{"formula": "ZrO₂ in its bulk form", "sg": "P21/c", "case": "etch reaction ZrO2(s) + 4 CH3COOH(g) → Zr(CH3COO)4(g) + 2 H2O(g)", "xc": "RPBE//r2SCAN+rVV10", "remark": "only r2SCAN+rVV10 has a lab check's verdict", "total reaction energy per atom removed [eV]": -0.02}
{"formula": "(010) surface of fluorinated β-Ga₂O₃, 11.6 F atoms/nm²", "case": "reaction Ga* + 3 F* + 2 THF(g) → Ga vacancy + GaF3(THF)2(g) at a top Ga atom (originally bonded to 3 F and 2 O), surface unit cell of 1.37 nm²", "xc": "RPBE//r2SCAN+rVV10", "remark": "not checked against measurements; the surface is metastable, as it has a lower form", "total reaction energy per atom removed [eV]": 1.10}
{"formula": "(011̄2) surface of GaF₃ with one extra GaF₃ unit", "case": "reaction Ga* + 3 F* + 2 CH3OH(g) → GaF(OCH3)2(g) + 2 HF(g) at the added Ga atom (originally bonded to 6 F), surface unit cell of 2.01 nm²", "xc": "r2SCAN+rVV10", "remark": "this method missed its lab check on which materials etch", "total reaction energy per atom removed [eV]": 3.47}
{"formula": "(110) face of rutile SnO₂ without adsorbates", "case": "reaction Sn* + 4 Htfac(g) → Sn vacancy holding 4 H + Sn(tfac)4(g) (tfac = trifluoroacetylacetonate) at a top Sn atom (originally bonded to 5 O), surface unit cell of 1.29 nm²", "xc": "ωB97M-V//r2SCAN+rVV10", "remark": "r2SCAN+rVV10 missed its lab check on which materials etch; sensitive to the slab's thickness", "total reaction energy per atom removed [eV]": -1.83}
{"formula": "CuCl(110)", "case": "reaction Cu* + Cl* + HBr(g) → Cu vacancy + CuBr(g) + HCl(g) at a top Cu atom (originally bonded to 3 Cl), 1.60 nm² cell", "xc": "r2SCAN+rVV10", "remark": "this method missed its lab check on which materials etch; the whole slab distorted, so it may not be the real surface", "total reaction energy per atom removed [eV]": 2.82}
{"formula": "bulk PdCl2", "sg": "Pnnm", "case": "etch reaction PdCl2(s) + H2(g) → PdHCl(g) + HCl(g)", "xc": "RPBE//r2SCAN+rVV10", "remark": "only r2SCAN+rVV10 has a lab check's verdict", "total reaction energy per atom removed [eV]": 1.49}
{"formula": "CaO(100) at zero adsorbate coverage", "case": "reaction Ca* + 2 HCl(g) + 2 pyridine(g) → Ca vacancy holding 2 H + CaCl2(py)2(g) (py = pyridine) at a top Ca atom (originally bonded to 5 O), surface unit cell of 1.37 nm²", "xc": "HSE06-D3(BJ)//r2SCAN+rVV10", "remark": "not checked against measurements", "total reaction energy per atom removed [eV]": -2.10}
{"formula": "α-AlF3(01-12) at its sixfold site", "case": "reaction Al* + 3 F* + TMEDA(g) → Al vacancy + AlF3(TMEDA)(g) (TMEDA = tetramethylethylenediamine) at a top Al atom (originally bonded to 6 F), 1.92 nm² cell", "xc": "ωB97M-V//r2SCAN+rVV10", "remark": "not checked against measurements", "total reaction energy per atom removed [eV]": 3.28}
{"formula": "SnF₄ in its bulk form", "sg": "I4/mmm", "case": "etch reaction SnF4(s) + 2 HCOOH(g) → SnF2(HCOO)2(g) + 2 HF(g)", "xc": "ωB97M-V//r2SCAN+rVV10", "remark": "only r2SCAN+rVV10 has a lab check's verdict", "total reaction energy per atom removed [eV]": 1.47}
{"formula": "NiF₂ in its bulk form", "sg": "P42/mnm", "case": "etch reaction NiF2(s) + HCOOH(g) → NiF(HCOO)(g) + HF(g)", "xc": "RPBE//r2SCAN+rVV10", "remark": "only r2SCAN+rVV10 has a lab check's verdict", "total reaction energy per atom removed [eV]": 1.51}
{"formula": "ScF₃ in its bulk form", "sg": "Pm-3m", "case": "etch reaction ScF3(s) + 3 H2O(g) → Sc(OH)3(g) + 3 HF(g)", "xc": "ωB97M-V//r2SCAN+rVV10", "remark": "only r2SCAN+rVV10 has a lab check's verdict", "total reaction energy per atom removed [eV]": 5.57}
{"formula": "amorphous SiO₂ with 1.4 free OH per nm²", "case": "reaction Si* + 4 HCOOH(g) → Si vacancy holding 4 H + Si(HCOO)4(g) at a top Si atom (originally bonded to 4 O), surface unit cell of 1.45 nm²", "xc": "rev-vdW-DF2//r2SCAN+rVV10", "remark": "r2SCAN+rVV10 missed its lab check on which materials etch; a state may be metastable; another Si also takes a fifth neighbour, which the equation doesn't show; one patch of a glass that a learned potential made; the site is in a strained three-membered ring; the surface is metastable, as it has a lower form", "total reaction energy per atom removed [eV]": -1.30}
{"formula": "HfF4(100)", "case": "reaction Hf* + 4 F* + 3 H2O(g) → Hf vacancy + HfF(OH)3(g) + 3 HF(g) at a top Hf atom (originally bonded to 6 F), 1.52 nm² cell", "xc": "rev-vdW-DF2//r2SCAN+rVV10", "remark": "r2SCAN+rVV10 missed its lab check on which materials etch", "total reaction energy per atom removed [eV]": 4.26}
{"formula": "MgCl₂(101̄4) facet", "case": "reaction Mg* + 2 Cl* + 2 SMe2(g) → Mg vacancy + MgCl2(SMe2)2(g) at a top Mg atom (originally bonded to 5 Cl), surface unit cell of 1.56 nm²", "xc": "ωB97M-V//r2SCAN+rVV10", "remark": "not checked against measurements", "total reaction energy per atom removed [eV]": 1.52}
{"formula": "InF₃(011̄2) facet", "case": "reaction In* + 3 F* + en(g) → In vacancy + InF3(en)(g) (en = ethylenediamine) at a top In atom (originally bonded to 6 F), surface unit cell of 1.17 nm²", "xc": "rev-vdW-DF2//r2SCAN+rVV10", "remark": "not checked against measurements", "total reaction energy per atom removed [eV]": 2.27}
{"formula": "amorphous ZrF4", "case": "reaction Zr* + 4 F* + 4 Si(CH3)3(OCH3)(g) → Zr vacancy + Zr(OCH3)4(g) + 4 SiF(CH3)3(g) at a top Zr atom (originally bonded to 6 F), 1.39 nm² cell", "xc": "ωB97M-V//r2SCAN+rVV10", "remark": "r2SCAN+rVV10 missed its lab check on which materials etch; one site of one small amorphous model", "total reaction energy per atom removed [eV]": 2.75}
{"formula": "bulk LaCl3", "sg": "P63/m", "case": "etch reaction LaCl3(s) + en(g) → LaCl3(en)(g) (en = ethylenediamine)", "xc": "r2SCAN+rVV10", "total reaction energy per atom removed [eV]": 1.37}
{"formula": "(101̄4) surface of NiCl₂ with one extra NiCl₂ unit", "case": "reaction Ni* + 2 Cl* + 2 H2(g) → NiH2(g) + 2 HCl(g) at the added Ni atom (originally bonded to 4 Cl), surface unit cell of 1.44 nm²", "xc": "rev-vdW-DF2//r2SCAN+rVV10", "remark": "r2SCAN+rVV10 missed its lab check on which materials etch; another spin state is close in energy", "total reaction energy per atom removed [eV]": 4.09}
{"formula": "(101) facet of anatase TiO₂, fluorinated with 10.3 F per nm²", "case": "reaction Ti* + 4 F* + 2 H(Me2amd)(g) → Ti vacancy + TiF2(Me2amd)2(g) + 2 HF(g) (Me2amd = N,N'-dimethylacetamidinate) at a top Ti atom (originally bonded to 4 O and 2 F), surface unit cell of 1.16 nm²", "xc": "RPBE//r2SCAN+rVV10", "remark": "r2SCAN+rVV10 missed its lab check on which materials etch", "total reaction energy per atom removed [eV]": 2.84}
{"formula": "Y₂O₃ in its bulk form", "sg": "Ia-3", "case": "etch reaction 1/2 Y2O3(s) + 3 HCl(g) + PEt3(g) → YCl3(PEt3)(g) + 1.5 H2O(g)", "xc": "ωB97M-V//r2SCAN+rVV10", "remark": "only r2SCAN+rVV10 has a lab check's verdict", "total reaction energy per atom removed [eV]": -0.25}
{"formula": "ZnF2(110)", "case": "reaction Zn* + 2 F* + 2 CF3COOH(g) → Zn vacancy + Zn(CF3COO)2(g) + 2 HF(g) at a top Zn atom (originally bonded to 5 F), 1.65 nm² cell", "xc": "rev-vdW-DF2//r2SCAN+rVV10", "remark": "r2SCAN+rVV10 missed its lab check on which materials etch", "total reaction energy per atom removed [eV]": 2.79}
{"formula": "LiF in its bulk form", "sg": "Fm-3m", "case": "etch reaction LiF(s) + en(g) → LiF(en)(g) (en = ethylenediamine)", "xc": "rev-vdW-DF2//r2SCAN+rVV10", "remark": "only r2SCAN+rVV10 has a lab check's verdict", "total reaction energy per atom removed [eV]": 1.44}
{"formula": "fluorinated In₂O₃(111) surface of the bixbyite phase at a F coverage of 3.4 nm⁻²", "case": "reaction In* + 3 F* + 2 CH3OH(g) → In vacancy + InF(OCH3)2(g) + 2 HF(g) at a top In atom (originally bonded to 3 O and 3 F), surface unit cell of 1.78 nm²", "xc": "ωB97M-V//r2SCAN+rVV10", "remark": "r2SCAN+rVV10 missed its lab check on which materials etch", "total reaction energy per atom removed [eV]": 7.32}
{"formula": "BaF₂ in its bulk form", "sg": "Fm-3m", "case": "etch reaction BaF2(s) + TMEDA(g) → BaF2(TMEDA)(g) (TMEDA = tetramethylethylenediamine)", "xc": "r2SCAN+rVV10", "total reaction energy per atom removed [eV]": 2.79}
{"formula": "CoF₂(110) facet", "case": "reaction Co* + 2 F* + 2 CH4(g) → Co vacancy + Co(CH3)2(g) + 2 HF(g) at a top Co atom (originally bonded to 5 F), surface unit cell of 1.25 nm²", "xc": "rev-vdW-DF2//r2SCAN+rVV10", "remark": "r2SCAN+rVV10 missed its lab check on which materials etch; its electronic state is in doubt", "total reaction energy per atom removed [eV]": 6.14}
{"formula": "CdF2(111)", "case": "reaction Cd* + 2 F* + 2 CH3OH(g) → Cd vacancy + Cd(OCH3)2(g) + 2 HF(g) at a top Cd atom (originally bonded to 7 F), 1.50 nm² cell", "xc": "ωB97M-V//r2SCAN+rVV10", "remark": "r2SCAN+rVV10 missed its lab check on which materials etch", "total reaction energy per atom removed [eV]": 5.63}
{"formula": "PbF₂ in its bulk form", "sg": "Fm-3m", "case": "etch reaction PbF2(s) + 2 CH4(g) → Pb(CH3)2(g) + 2 HF(g)", "xc": "rev-vdW-DF2//r2SCAN+rVV10", "remark": "only r2SCAN+rVV10 has a lab check's verdict", "total reaction energy per atom removed [eV]": 5.35}
{"formula": "La₂O₃ in its bulk form", "sg": "P-3m1", "case": "etch reaction 1/2 La2O3(s) + 3 HCl(g) + 2 pyridine(g) → LaCl3(py)2(g) + 1.5 H2O(g) (py = pyridine)", "xc": "r2SCAN+rVV10", "total reaction energy per atom removed [eV]": -1.95}
{"formula": "NiO in its bulk form", "sg": "Fm-3m", "case": "etch reaction NiO(s) + 2 HCl(g) + 2 pyridine(g) → NiCl2(py)2(g) + H2O(g) (py = pyridine)", "xc": "HSE06-D3(BJ)//r2SCAN+rVV10", "remark": "only r2SCAN+rVV10 has a lab check's verdict; a structure isn't fully relaxed; another spin state is close in energy", "total reaction energy per atom removed [eV]": -1.71}
{"formula": "SrF₂ in its bulk form", "sg": "Fm-3m", "case": "etch reaction SrF2(s) + CF3COOH(g) → SrF(CF3COO)(g) + HF(g)", "xc": "r2SCAN+rVV10", "total reaction energy per atom removed [eV]": 4.04}
{"formula": "FeCl₂(101̄4) facet", "case": "reaction Fe* + 2 Cl* + HI(g) → Fe vacancy + FeClI(g) + HCl(g) at a top Fe atom (originally bonded to 5 Cl), surface unit cell of 1.50 nm²", "xc": "RPBE//r2SCAN+rVV10", "remark": "r2SCAN+rVV10 missed its lab check on which materials etch; includes a rearrangement of the surface; its electronic state is in doubt; the vacancy's form may be peculiar to r2SCAN+rVV10", "total reaction energy per atom removed [eV]": 0.08}
{"formula": "MnCl₂(101̄4) facet", "case": "reaction Mn* + 2 Cl* + Hacnac(g) → Mn vacancy + MnCl(acnac)(g) + HCl(g) (acnac = 4-iminopent-2-en-2-olate) at a top Mn atom (originally bonded to 5 Cl), surface unit cell of 1.58 nm²", "xc": "r2SCAN+rVV10", "remark": "this method missed its lab check on which materials etch", "total reaction energy per atom removed [eV]": 2.76}